- Sr₂H₂ClBr (P4mm, no. 99): SevenNet-l3i5 (machine-learned potential) (remark: without LO-TO splitting) highest optical phonon frequency at Γ 1063 cm^-1
- InGaSe₂ (R3m, no. 160), -1.6% (0001) biaxial strain: PBE+D3(BJ) lowest zone-centre optic mode frequency (negative when imaginary) 45.78 cm^-1
- Na₂Co₂C₂O₇ (Cc, no. 9): PBE+U largest on-site spin moment 2.630 μB
- NbMo (Pm-3m, no. 221): GGA-PBEsol (remark: without LO-TO splitting) highest optical phonon frequency at Γ 257 cm^-1
- La₂VAlO₆ (P4/mmm, no. 123): SevenNet-0 (machine-learned potential) lowest zone-centre optic mode frequency (negative when imaginary) 11.69 cm^-1
- FePtNi₃ (I4mm, no. 107), +2% (001) biaxial strain: GGA-PBE strain along the (001) plane normal -2.713 %
- Cd₅ZnSSe₅ (Cm, no. 8), +2.4% uniaxial deformation along [010]: r²SCAN cell parameter a 22.12 Å, length of lattice vector b 4.346 Å, unit-cell edge length c 7.286 Å, crystal density 5.324 g/cm³, mean nearest-neighbour distance 2.557 Å, shortest Zn–neighbor distance in the first coordination shell 2.455 Å
- InTlAlAs₃ (Cm, no. 8): PET-OMat-S (machine-learned potential) E_f -0.19 eV atom⁻¹
- SiGe (Pmma), -3% biaxial strain in the (100) plane, other dimensions held: rSCAN calculated E_gap 0.32 eV [observed: Si0.5Ge0.5 (alloy, amorphous): optical gap 1.45 eV (film, hydrogenated a-Si,Ge:H, about 50 at.% Ge, glow discharge, Tauc plot)]
- Pb₂ZrTiO₆ (Pmm2, no. 25), +1% (001) biaxial strain: r²SCAN cell parameter a 4.072 Å, length of lattice vector b 8.059 Å, unit-cell edge length c 4.232 Å, crystal density 7.765 g/cm³, mean nearest-neighbour distance 2.046 Å, shortest O–neighbor distance in the first coordination shell 1.765 Å
- gahnite (ZnAl₂O₄), +2.4% (001) biaxial strain: LDA (remark: doubtful) harmonic average of the effective mass of holes over crystal directions 1.299 m_e
- gamma′-Ni₄N: r²SCAN volume per atom 10.1 Å³ per atom